Computed values

cubic GaSb, Mg in an interstitial position, charge state +2 by DFT (PBEsol) (remark: the host's gap nearly or wholly closes in this functional) → isotropic on-site force constant of Mg 3.6 eV/Å²